Calculated properties

Within RPBE, interfacial Pd in the Cu(111)/Ti-TiN(111) coincidence interface (Ti-terminated TiN) (1 solute per 0.66 nm², 4:3 surface unit cell match, twist angle 30°, TiN strain -2.4% and -2.4%) (remark: not checked against measurements; an idealized interface, with no sites tried inside the TiN) is found to have a segregation energy at the preferred site with respect to the substitutional position in bulk Cu (negative = exothermic) of -0.27 eV. Within PBE0-D3(BJ)//ωB97X-D3(BJ), the gas-phase reaction Si(CH3)3(OCH3) + Si(NH2)4 → Si(CH3)3(NHSi(NH2)3) + CH3OH (second reactant: a molecular model of an amino group; surface modeled: silicon nitride) (remark: not checked against measurements) is found to have an enthalpic barrier at 298 K from infinitely separated reactants along the singlet reaction path of 122.7 kJ mol⁻¹. the third transition state in the aqueous cleavage of the Ti-N bond of Ti(OH)3-NH2 (a cluster model of the oxidised surface of a nitride of Ti) by H2O2 (keeping its O-O bond) (3 further explicit waters, etchant at 1 mol/L, a path on which the metal first binds the new group; at this point: Ti-O forms and H transfer) was studied in B3LYP-D4/C-PCM, where its Ti–N distance to the leaving group equals 2.236 Å, its imaginary frequency magnitude equals 572 cm⁻¹, its r(Ti–O, forming) equals 2.002 Å and its forming bond–leaving group bond angle equals 123 deg. Within LDA on r2SCAN geometries, the extrinsic stacking fault on (0001) in Zn in P63/mmc (remark: not checked against measurements) is found to have a fault energy per unit area of 197 mJ/m². The reaction O-[C4H12NSi]* + Mo(NtBu)2(NMe2)2 → O-Mo(NtBu)2(NMe2)* + [C4H12NSi]NMe2 (Mo(NtBu)2(NMe2)2 = bis(tert-butylimido)bis(dimethylamido)molybdenum) at a full inhibitor layer of bis(dimethylamino)dimethylsilane (bound by SiMe2(NMe2)2 + H* → SiC4H12N* + C2H7N; 1.8 per nm²) on amorphous Al₂O₃ film surface with an areal OH density of 7.2/nm² (1.11 nm² of surface per supercell) was studied in optB88-vdW//r2SCAN+rVV10 (remark: not checked against measurements; one patch of a glass that a learned potential made; the slab has a lower form), where its reaction energy from the separated reactants to the adsorbed products equals 2.37 eV. MgCuSn in F-43m was studied in LAK (remark: not checked against measurements), where its total Fermi surface area, summed over both spins equals 28.6 Å⁻², its v_F (Fermi-surface average) equals 11.2 ×10⁵ m/s and its density of states at the Fermi level equals 0.323 states/(eV atom). An O atom (bonded to 2 In and 2 Zn at 1.94 to 2.43 Å) in low-density a-InGaZnO₄ model with ρ = 5.24 g·cm⁻³ (melt-quench model no. 7, without defects) was studied in r²SCAN (remark: such values missed their lab check; a learned potential made the glass), where its ¹⁷O NMR quadrupolar coupling parameter C_Q equals 2.29 MHz and its asymmetry parameter η of the electric field gradient tensor equals 0.77. the 180° domain wall on (10-10) in R3c LiNbO3 (the X wall, at -2% biaxial strain across the polar axis) was studied in HSE06 on r2SCAN+rVV10 geometries (remark: not checked against measurements), where its calculated VBM–CBM gap (of a single domain, on the supercell's k-mesh) equals 5.04 eV, its calculated VBM–CBM gap (with the walls, on the supercell's k-mesh) equals 4.25 eV, its upward shift of the valence band top from its single-domain position equals 0.18 eV and its conduction band edge relative to a single domain's equals -0.61 eV. Within rev-vdW-DF2 on r2SCAN+rVV10 geometries, the reaction Si-O + NH3 → Si-NH2 + H-O of one molecule with one Si-O bond in Si₂N₂O in non-crystalline form (attack at the Si of one SiO3N1 unit, 1.61 Å bond taken as typical, leaving O shared by 2 Si with a bridging angle of 122°) (remark: the same calculation in r2SCAN+rVV10 missed its lab check on reaction energies; a learned potential made the glass; other bonds change too; the attacked bond doesn't fully break) is found to have a ΔE_r with respect to the isolated gas molecule and the empty glass host (exothermic if < 0) of 1.83 eV. gaseous AlH2 (name: aluminium dihydride) was studied in ωB97M-V//ωB97X-D3(BJ), where its energy change of the cation on relaxation from the neutral geometry equals -0.84 eV and its ΔE_relax (anion, neutral geometry → anion geometry) equals -0.31 eV. Within LAK with a full core hole on r2SCAN geometries, an O atom (neighbours In at 2.11 Å (which has 5 O), In at 2.12 Å (6 O), In at 2.21 Å (5 O), In at 2.32 Å (6 O)) in amorphous In-Ga-Zn oxide (In:Ga:Zn = 2:1:1) (defect-free, quenched sample 4, 1 eV broadening, energy scale calibrated to ZnO's measured peak) (remark: not checked against measurements; a learned potential made the glass) is found to have an absolute height of the 1st of 2 peaks in the oxygen K-edge absorption spectrum of 1.01 Mb and an O K-edge absorption cross section at the 2nd of 2 peaks of 0.71 Mb. Tetrakis(dimethylamido)hafnium adsorbed on a full inhibitor layer of ethanol (bound by EtOH + OH* → C2H5O* + H2O; 4.7 per nm²), less one molecule per cell, on amorphous Ta₂O₅ film surface with an areal OH density of 4.7/nm² (1.27 nm² of surface per supercell) was studied in transition-state theory on r2SCAN+rVV10 (remark: not checked against measurements; one patch of a glass that a learned potential made; the slab has a lower form; with estimated vibrations), where its activation energy for molecular desorption from the Arrhenius equation at 250 °C equals 1.71 eV, its lg(A/s⁻¹) for desorption of the undissociated molecule, T = 250 °C equals 23.7, its log10 of the rate constant for non-dissociative desorption in s⁻¹ at 150 °C equals 3.3, its log10 of the rate constant for non-dissociative desorption in s⁻¹ at 250 °C equals 7.2 and its log10 of the rate constant for non-dissociative desorption in s⁻¹ at 350 °C equals 9.9. Within ωB97M-V//r2SCAN+rVV10, the reaction O-AlEt2* + H2O → O-AlEt(OH)* + C2H6 (co-reactant's ligand exchange; following O-H* + AlEt3 → O-AlEt2* + C2H6; the grafted Al is bonded to one O and one OH of the surface) on α-cristobalite SiO₂(101) surface with a single-silanol density of 4.9 nm⁻² (slab model with a 1.63 nm² lateral cell) (remark: not checked against measurements) is found to have a pre-reaction adsorption energy, negative when bound of -0.94 eV, a net reaction energy including product desorption, from separated reactants to separated products of -0.99 eV, a reaction energy for the lowest-energy site found, between separated reactants and separated products of -1.89 eV, a reaction energy to the adsorbed product state, referenced to the separated reactants, before desorption of -1.32 eV and a product desorption energy of 0.33 eV. Within r2SCAN+rVV10//rev-vdW-DF2, Hf₅Si₄ in P4₁2₁2, no. 92 is found to have a Δ_fH at T = 298 K within the harmonic approximation of -0.867 eV/atom. Within RPBE, PH3 adsorbed on bare Cu(111) (coverage 1.14 per nm², intact) (remark: the same calculation in r2SCAN+rVV10 missed its lab check) is found to have an adsorption energy E_ads (negative = exothermic) of -0.31 eV. Within scalar-relativistic ωB97M-V, an isolated Tl⁰–Pb⁰ atom pair (most stable electronic state found, E = 0 for the dissociated atoms) (remark: not checked against measurements; lacks spin-orbit coupling, which matters here) is found to have an interaction energy at a separation of 1.2 Å of 180.0 eV, an interaction energy at a separation of 1.3 Å of 117.7 eV, an interaction energy at a separation of 1.4 Å of 76.66 eV, an interaction energy at a separation of 1.5 Å of 50.02 eV, an interaction energy at a separation of 1.6 Å of 32.62 eV and an interaction energy at a separation of 1.8 Å of 13.59 eV.